| Crystal | Case | Method | Remark | Result |
|---|---|---|---|---|
| AlCl3/fluorinated m-HfO2(-111) (18.3 F nm⁻²) | molecularly adsorbed at 0.76 per nm² | r²SCAN+rVV10 | the surface is metastable, as it has a lower form; a bond of the surface opens | deformation energy of the surface 1.64 eV; energy cost of distorting the adsorbate from its free geometry to its adsorbed geometry 0.79 eV; interaction energy between the distorted adsorbate and distorted surface -3.97 eV; nonlocal dispersion contribution to the adsorption energy -0.29 eV; adsorption ΔZPE 0.04 eV; harmonic wavenumber of the highest-frequency adsorbate mode 627 cm⁻¹ |
| reduced-density amorphous InGaZnO4 (ρ = 5.24 g cm⁻³) | In atom (neighbours O at 2.02, 2.11, 2.11 and 2.19 Å; nearest metal Ga at 3.12 Å; 1.82 Å from the defect) at an O vacancy holding one H (charge 0; as H on metal; the missing O was bonded to 2 In and 1 Zn; nearest metals In at 1.8 Å, In at 1.9 Å, Zn at 2.2 Å, Zn at 2.5 Å and In at 3.5 Å) | HSE06 on r²SCAN geometries | not checked against measurements; a learned potential made the glass; this method's Ga and In couplings were 30 to 70% too small in two measured radicals; the isotropic part lacks core polarization; this form is never the stable one in HSE06 | isotropic part of the ¹¹⁵In hyperfine tensor 605 MHz; ¹¹⁵In HFCC (smallest-magnitude principal component) 557 MHz; second-strongest principal hyperfine coupling to the indium-115 nucleus 563 MHz; largest-magnitude eigenvalue of the In-115 hyperfine matrix 696 MHz |
| methylated a-SiO2 representing SiOCH, with surface densities of 2.8 nm⁻² for Si-CH3 and 1.4 nm⁻² for OH | reaction O-[C4H12NSi]* + Ta(NMe2)5 → O-Ta(NMe2)4* + [C4H12NSi]NMe2 (Ta(NMe2)5 = pentakis(dimethylamido)tantalum) at a full inhibitor layer of bis(dimethylamino)dimethylsilane (bound by SiMe2(NMe2)2 + H* → SiC4H12N* + C2H7N; 0.7 per nm²), lateral cell area: 1.45 nm² | optB88-vdW//r²SCAN+rVV10 | not checked against measurements; a higher saddle may lie on the way; from a constrained structure, not a true saddle; one patch of a glass that a learned potential made; the slab may have a lower form | E_TS − E(separated reactants) 2.02 eV; barrier height measured from the adsorbed state 3.06 eV |
| clean m-ZrO2(-111) | etch step *ZrF + HF(g) → *ZrF-F + H (on 1 O) (HF splitting its H-F bond; once the site has reacted with 1 HF), lateral cell area of 1.33 nm² | RPBE//r²SCAN+rVV10 | not checked against measurements | energy of adsorption before the reaction step (negative if bound) -0.63 eV; energy of reaction, separated reactants to product -0.77 eV |